First-principles data

Compound & Method & Minimum adatom–Co distance at the TS of the lowest-barrier hop [Å] & Transition-state height above the clean surface's topmost atom, for the lowest-barrier hop [Å] & Bader charge at the transition state for the most favourable hop [e] & Size of the adatom's Hirshfeld spin moment at the activated state of the easiest hop [Bohr magnetons] \\
\hline
Hf/Co(0001) (single adatom) & RPBE & 2.33 & 1.85 & 0.96 & 0.61 \\